Computed values

| Formula | Symmetry | System | Functional | Remark | Result |
|---|---|---|---|---|---|
| first transition state in the aqueous cleavage of the Ge-O bond of GeH(GeH3)2-OH (a cluster model of germanium) by HF2⁻ | - | 3 further explicit waters, etchant at 1 mol/L, associative path; at this point: Ge-F forms and 2 H transfers | B3LYP-D4/C-PCM | - | Ge-O distance (bond to the leaving group) 1.895 Å; magnitude of the imaginary frequency 397 cm-1; Ge-F distance (forming bond) 2.629 Å; angle between the forming bond and the bond to the leaving group 169 degrees |
| [Mn(NO3)(H2O)5]⁺ in aqueous solution | - | octahedral, sextet, ligand bound by 1 O; ligand, in any protonation state: nitrate | ωB97M-V/SMD//B3LYP-D4 with 12 explicit outer waters | - | total intrinsic atomic orbital charge on the outer waters 0.37 e |
| atomic F adsorbed on 4H-SiC(0001), with one OH on each top Si atom | - | θ = 1.02 nm⁻² | rev-vdW-DF2//r2SCAN+rVV10 | not checked against measurements; a self-trapped state could be lower; the gap nearly closes, so it's sensitive to the cell and method; an idealized termination | adsorption energy (negative if bound) -2.22 eV; adsorption energy (against half a free F2 molecule) -1.05 eV |
| Al3Sc | Pm-3m | Ta on Sc's site at the antiphase boundary on (111), 1/2[1-10] translation across the fault plane | r2SCAN (VASP) | - | Bader charge of Ta (on the site nearest the fault plane) -0.8 e; shortest Ta-Al distance (on the site nearest the fault plane) 2.731 Å; displacement of Ta off its site (on the site nearest the fault plane) 0.07 Å; Bader charge of Ta (far from the fault) -0.7 e; shortest Ta-Al distance (far from the fault) 2.853 Å; displacement of Ta off its site (far from the fault) 0.01 Å |
| an isolated pair of neutral Mg and Cu atoms | - | lowest electronic state found, head-on collision, by centre-of-mass energy | scalar-relativistic CCSD(T) | not checked against measurements | distance of closest approach (at 1 eV) 1.823 Å; distance of closest approach (at 3 eV) 1.648 Å; distance of closest approach (at 10 eV) 1.380 Å; distance of closest approach (at 30 eV) 1.125 Å; distance of closest approach (at 100 eV) 0.876 Å; distance of closest approach (at 300 eV) 0.656 Å |
| monolayer MoS2, with one top S in 16 missing | - | etch step SOCl2(g) → Cl (on 3 Mo) + SOCl (near the surface, with no covalent bond to it) (SOCl2 breaking its S-Cl bond), supercell cross-section 1.40 nm² | r2SCAN+rVV10 | charges from the smooth valence density | Bader charge of the reacting Mo atom at the transition state 1.18 e; Bader charge of the reacting Cl atom at the transition state -0.41 e |
| atomic F on the Si-terminated tetragonal WSi2(112) surface | - | 1.2 fluorine atoms per square nanometre, energetically most favourable site | BEEF-vdW on rescaled rev-vdW-DF2 geometries | the same calculation in rev-vdW-DF2 missed its lab check on pure metals | adsorption energy (F taken from gaseous HF minus ½ H2, negative if exothermic) -1.83 eV |
| amorphous Ta2O5 surface bearing 4.7 OH groups per nm² | - | reaction [C5H7O2]* + MoCl5 → Cl* + [C5H7O2]MoCl4* at a full inhibitor layer of acetylacetone (enol) (bound by Hacac + OH* → C5H7O2* + H2O; 3.1 per nm²), less one molecule per cell,, supercell area 1.27 nm², p_gas = 10 Pa | transition-state theory on rev-vdW-DF2//r2SCAN+rVV10 | not checked against measurements; one patch of a glass that a learned potential made; the slab has a lower form; with estimated vibrations | log10 of the rate constant of the reaction from the adsorbed state in s⁻¹ (400 °C) 2.1 |
| gaseous Si(SiH3)3 | - | name: tris(silyl)silicon | binary-encounter-Bethe (BEB) theory on Hartree-Fock orbitals with an ωB97M-V threshold | not checked against measurements | total electron-impact ionization cross section at 50 eV 16.8 Å²; total electron-impact ionization cross section at 70 eV 16.7 Å²; total electron-impact ionization cross section at 100 eV 15.3 Å²; total electron-impact ionization cross section at 200 eV 11.1 Å²; total electron-impact ionization cross section at 500 eV 6.09 Å²; total electron-impact ionization cross section at 1000 eV 3.59 Å² |
| free, non-ionized silicon atom | - | most stable of the spin-unrestricted solutions obtained | scalar-relativistic r2SCAN | - | net number of unpaired spins 2; highest occupied orbital energy -4.90 eV |
| amorphous InGaZnO4 surface bearing 6.9 OH groups per nm² | - | reaction OH* + aniline → NHPh* + H2O, simulation cell cross-section 1.16 nm² | r2SCAN+rVV10 | not checked against measurements; one patch of a glass that a learned potential made; the slab has a lower form | reaction energy (from the separated reactants to the adsorbed products) -0.86 eV |
| non-crystalline Ga-Zn oxide of metal composition Ga:Zn = 5:1 | - | O atom (bonded to 4 Ga; to 3 Ga without the defect; 3.73 Å from the defect) at an O vacancy holding two H (charge +2; as one H on metal and a hydroxyl; the missing O was bonded to 3 Ga; nearest metals Ga at 1.8 Å, Ga at 1.9 Å, Ga at 2.2 Å, Ga at 3.4 Å and Ga at 3.7 Å) | r²SCAN | such values missed their lab check; a learned potential made the glass | quadrupole coupling C_Q of ¹⁷O 3.36 MHz; field-gradient asymmetry η 0.30 |
| antipolar orthorhombic (Pbca) ZrO2 with Sc on 3.12% of the cation sites and Ta on 3.12% of the cation sites | - | stress-free, one quasi-random Zr30ScTaO64 cell | HSE06 on r2SCAN+rVV10 geometries | not checked against measurements | highest filled level relative to the polar Pca21 phase's (aligned at the anions) -0.12 eV; lowest empty level relative to the polar Pca21 phase's (aligned at the anions) -0.13 eV |
| the reaction Rh(EtCp)(cod)(g) + 9/4 (CH3)3CNH2(g) → Rh(s) + 87/8 C2H4(g) + 9/4 HCN(g) | - | cod: 1,5-cyclooctadiene | CCSD(T) with measured sublimation enthalpies | - | reaction enthalpy at 298 K 10.29 eV |
| the reaction SiIOCH3* → CH3O* + SiI* on Si-terminated NbSi2(10-12) | - | - | RPBE//rev-vdW-DF2 | the surface itself rearranges; the barrier may be too low, as DFT didn't follow the whole path | activation barrier from the adsorbed reactant 0.02 eV |
| GaN (P63mc) with Mg on 6.25% of the Ga sites (2.7×10²¹ cm⁻³) | - | periodic array of neutral dopants, at the undoped r2SCAN lattice, no spin-orbit coupling | r²SCAN | the same calculation in HSE06 missed its lab check; the Fermi level is uncertain | rise of the absorption edge 0.361 eV |